r2SCAN shifted to the HSE06 gap run on SrGeO3 in C2/c finished: refractive index at long wavelengths = 1.72, electronic permittivity = 2.97, refractive index at 589 nm = 1.75, birefringence at long wavelengths = 0.039, birefringence at 589 nm = 0.039, Abbe number = 48
r2SCAN+rVV10 shifted to the HSE06 gap run on La4N2S3 in C2/m finished: refractive index at long wavelengths = 2.42, electronic permittivity = 5.85, refractive index at 589 nm = 2.58, birefringence at long wavelengths = 0.019, birefringence at 589 nm = 0.021, onset of direct absorption at 1 per μm = 2.87 eV
r2SCAN shifted to the HSE06 gap run on AuRbH2 in I4/mcm finished: refractive index at long wavelengths = 2.05, electronic permittivity = 4.18, refractive index at 589 nm = 2.16, birefringence at long wavelengths = 0.005, birefringence at 589 nm = 0.052, onset of direct absorption at 1 per μm = 3.34 eV
r2SCAN+rVV10 shifted to the HSE06 gap run on CsRbTl2Br8 in I-4 finished: refractive index at long wavelengths = 1.87, electronic permittivity = 3.48, refractive index at 589 nm = 1.96, birefringence at long wavelengths = 0.022, birefringence at 589 nm = 0.028, Abbe number = 11
r2SCAN+rVV10 shifted to the HSE06 gap run on InHgSeCl in P3m1 finished: refractive index at long wavelengths = 2.37, electronic permittivity = 5.60, refractive index at 589 nm = 2.63, birefringence at long wavelengths = 0.041, birefringence at 589 nm = 0.093, onset of direct absorption at 1 per μm = 2.50 eV
r2SCAN+rVV10 shifted to the HSE06 gap run on C7H16ClNO4 in P21 finished: refractive index at long wavelengths = 1.60, electronic permittivity = 2.56, refractive index at 589 nm = 1.61, birefringence at long wavelengths = 0.020, birefringence at 589 nm = 0.021, Abbe number = 70
r2SCAN shifted to the HSE06 gap run on BaNa2Si4 in Ima2 finished: refractive index at long wavelengths = 3.19, electronic permittivity = 10.2, refractive index at 589 nm = 4.25, birefringence at long wavelengths = 0.080, birefringence at 589 nm = 0.124, onset of direct absorption at 1 per μm = 1.88 eV
r2SCAN+rVV10 shifted to the HSE06 gap run on C14H9Cl2NO in P21 finished: refractive index at long wavelengths = 1.82, electronic permittivity = 3.30, refractive index at 589 nm = 1.87, birefringence at long wavelengths = 0.156, birefringence at 589 nm = 0.173, Abbe number = 22
r2SCAN+rVV10 shifted to the HSE06 gap run on GaAgBa4S6 in P21/c finished: refractive index at long wavelengths = 2.26, electronic permittivity = 5.12, refractive index at 589 nm = 2.37, birefringence at long wavelengths = 0.044, birefringence at 589 nm = 0.060, Abbe number = 15
r2SCAN+rVV10 shifted to the HSE06 gap run on C8H6O6Pb in P-1 finished: refractive index at long wavelengths = 1.89, electronic permittivity = 3.59, refractive index at 589 nm = 1.95, birefringence at long wavelengths = 0.354, birefringence at 589 nm = 0.408, Abbe number = 20
r2SCAN shifted to the HSE06 gap run on AuAgO2 in P21/c finished: refractive index at long wavelengths = 2.68, electronic permittivity = 7.17, refractive index at 589 nm = 3.22, birefringence at long wavelengths = 0.445, birefringence at 589 nm = 1.143, onset of direct absorption at 1 per μm = 2.10 eV
r2SCAN+rVV10 shifted to the HSE06 gap run on VAg3Se2S2 in Cmm2 finished: refractive index at long wavelengths = 2.53, electronic permittivity = 6.38, refractive index at 589 nm = 3.17, birefringence at long wavelengths = 0.013, birefringence at 589 nm = 0.020, onset of direct absorption at 1 per μm = 2.05 eV
r2SCAN+rVV10 shifted to the HSE06 gap run on (C4H10N2)(C6H6O2) in P-1 finished: refractive index at long wavelengths = 1.72, electronic permittivity = 2.94, refractive index at 589 nm = 1.75, birefringence at long wavelengths = 0.253, birefringence at 589 nm = 0.285, Abbe number = 27
r2SCAN shifted to the HSE06 gap run on NbO2 in P21/c finished: refractive index at long wavelengths = 3.28, electronic permittivity = 10.8, refractive index at 589 nm = 2.45, birefringence at long wavelengths = 0.834, birefringence at 589 nm = 1.034, onset of direct absorption at 1 per μm = 1.20 eV; vs expt.: NbO2 (low-temperature tetragonal, I41/a): electronic permittivity 7.4 (along c, 298 K, IR reflectance oscillator fit)
r2SCAN shifted to the HSE06 gap run on PdNaF4 in P21/c finished: refractive index at long wavelengths = 1.79, electronic permittivity = 3.21, refractive index at 589 nm = 1.92, birefringence at long wavelengths = 0.185, birefringence at 589 nm = 0.331, onset of direct absorption at 1 per μm = 2.74 eV
r2SCAN+rVV10 shifted to the HSE06 gap run on Ca2BaCs3Cl9 in P-3m1 finished: refractive index at long wavelengths = 1.63, electronic permittivity = 2.67, refractive index at 589 nm = 1.65, birefringence at long wavelengths = 0.004, birefringence at 589 nm = 0.005, Abbe number = 46
r2SCAN+rVV10 shifted to the HSE06 gap run on C4H13GaN2 in P-1 finished: refractive index at long wavelengths = 1.59, electronic permittivity = 2.54, refractive index at 589 nm = 1.61, birefringence at long wavelengths = 0.041, birefringence at 589 nm = 0.046, Abbe number = 51
r2SCAN+rVV10 shifted to the HSE06 gap run on RbKLi2Te2 in P4mm finished: refractive index at long wavelengths = 2.10, electronic permittivity = 4.41, refractive index at 589 nm = 2.22, birefringence at long wavelengths = 0.001, birefringence at 589 nm = 0.003, Abbe number = 12
r2SCAN+rVV10 shifted to the HSE06 gap run on CdNaCl3 in R-3 finished: refractive index at long wavelengths = 1.74, electronic permittivity = 3.01, refractive index at 589 nm = 1.76, birefringence at long wavelengths = 0.011, birefringence at 589 nm = 0.012, Abbe number = 40
r2SCAN+U shifted to the HSE06 gap run on V3Mg2O8 in C2/m finished: refractive index at long wavelengths = 2.20, electronic permittivity = 4.83, refractive index at 589 nm = 2.32, birefringence at long wavelengths = 0.344, birefringence at 589 nm = 0.437, onset of direct absorption at 1 per μm = 2.80 eV
r2SCAN shifted to the HSE06 gap + SOC run on orthorhombic Ti3Bi4O12 in Aea2 finished: refractive index at long wavelengths = 2.41, electronic permittivity = 5.81, refractive index at 589 nm = 2.51, birefringence at long wavelengths = 0.046, birefringence at 589 nm = 0.059, Abbe number = 19; vs expt.: Ti3Bi4O12 (phase not stated): refractive index 2.6725 (at 589 nm)
r2SCAN+rVV10 shifted to the HSE06 gap run on C14H16CdN10O8 in P-1 finished: refractive index at long wavelengths = 1.78, electronic permittivity = 3.18, refractive index at 589 nm = 1.84, birefringence at long wavelengths = 0.526, birefringence at 589 nm = 0.613, Abbe number = 18
r2SCAN+rVV10 shifted to the HSE06 gap run on C5H4BrClCuN in P21/c finished: refractive index at long wavelengths = 1.89, electronic permittivity = 3.57, refractive index at 589 nm = 1.96, birefringence at long wavelengths = 0.242, birefringence at 589 nm = 0.296, Abbe number = 14
r2SCAN+rVV10 shifted to the HSE06 gap run on CsAlP2Se6S in C2 finished: refractive index at long wavelengths = 2.40, electronic permittivity = 5.78, refractive index at 589 nm = 2.60, birefringence at long wavelengths = 0.193, birefringence at 589 nm = 0.291, onset of direct absorption at 1 per μm = 2.71 eV
r2SCAN shifted to the HSE06 gap run on Nd5As4O12Cl3 in P2/c finished: refractive index at long wavelengths = 1.98, electronic permittivity = 3.93, refractive index at 589 nm = 2.02, birefringence at long wavelengths = 0.049, birefringence at 589 nm = 0.052, Abbe number = 34
r2SCAN+rVV10 shifted to the HSE06 gap run on Tb2PmNa3Te6 in C2/m finished: refractive index at long wavelengths = 2.63, electronic permittivity = 6.94, refractive index at 589 nm = 2.99, birefringence at long wavelengths = 0.177, birefringence at 589 nm = 0.328, onset of direct absorption at 1 per μm = 2.79 eV
r2SCAN+rVV10 shifted to the HSE06 gap run on MgBi4S7 in Cm finished: refractive index at long wavelengths = 3.28, electronic permittivity = 10.7, refractive index at 589 nm = 4.00, birefringence at long wavelengths = 0.337, birefringence at 589 nm = 0.760, onset of direct absorption at 1 per μm = 1.86 eV
r2SCAN shifted to the HSE06 gap run on NbTaCaO6 in P-31c finished: refractive index at long wavelengths = 2.03, electronic permittivity = 4.12, refractive index at 589 nm = 2.08, birefringence at long wavelengths = 0.155, birefringence at 589 nm = 0.169, Abbe number = 31
r2SCAN shifted to the HSE06 gap + SOC run on IrCs3H6 in Fm-3m finished: refractive index at long wavelengths = 1.88, electronic permittivity = 3.54, refractive index at 589 nm = 1.93, Abbe number = 25, onset of direct absorption at 1 per μm = 4.21 eV, computed onset above band gap = 0.40 eV
r2SCAN shifted to the HSE06 gap run on SrCs4F6 in R-3c finished: refractive index at long wavelengths = 1.50, electronic permittivity = 2.25, refractive index at 589 nm = 1.51, birefringence at long wavelengths = 0.003, birefringence at 589 nm = 0.003, Abbe number = 79
r2SCAN shifted to the HSE06 gap run on Al4CeC4 in I4/m finished: refractive index at long wavelengths = 3.75, electronic permittivity = 14.1, refractive index at 589 nm = 3.59, birefringence at long wavelengths = 0.049, birefringence at 589 nm = 0.079, onset of direct absorption at 1 per μm = 1.10 eV
r2SCAN shifted to the HSE06 gap run on GaAlS3 in Pnma finished: refractive index at long wavelengths = 2.30, electronic permittivity = 5.30, refractive index at 589 nm = 2.39, birefringence at long wavelengths = 0.019, birefringence at 589 nm = 0.025, Abbe number = 22